DFT results

We ran r2SCAN on rhombohedral Rb$_2$LaMg$_3$F$_{12}$ (No. 166) and found that its first-neighbor distance r(Mg–F) is 1.97 Å, its first-neighbor distance r(La–F) is 2.44 Å and its first-neighbor distance r(Rb–F) is 2.70 Å. We ran r2SCAN on La7Pt2Ag (P4/mbm) and found that its V/N is 31.4 Å³ per atom. When Rb2Ta3S6 (Cmc21) is calculated with r2SCAN, the electronic DOS at the Fermi energy is 0.29 per eV per atom. We ran r2SCAN+rVV10 on tetragonal ordered Rb$_{0.5}$K$_{0.5}$Br (No. 123) and found that its V/N is 37.7 Å³ per atom.